DFT results

PBEsol ΔSCF on r²SCAN+rVV10 geometries gives a surface Co atom (bonded to 9 Co, and to W of the adsorbate; 0.1 Å below the adsorbate-free surface's top heavy atom) beside reacted WOCl4 (split into Cl3OW (on Co) and Cl (on Co)) on uncovered (0001) face of cobalt (adsorbed at a surface density of 1.19 × 10¹⁴ per cm²) (remark: its lab check passed, but had no case like this; other products may be lower; about the mean of a spin-split line) a core-level Co 2p3/2 binding-energy shift (relative to the substrate's own line) of 0.16 eV.
PBEsol ΔSCF on r²SCAN+rVV10 geometries predicts that a surface Co atom (bonded to 7 Si, and to Ga of the adsorbate; 0.5 Å below the adsorbate-free surface's top heavy atom) beside intact adsorbed GaCl3 on clean Si-Co-Si trilayer-terminated CoSi2(111) (adsorbed at a surface density of 0.91 × 10¹⁴ per cm²) (remark: its lab check passed, but had no case like this; partly dissociated, with a bond stretched by over 18%; at best metastable, as a reacted form is lower) has a core-level Co 2p3/2 binding-energy shift (relative to the substrate's own line) of 0.10 eV.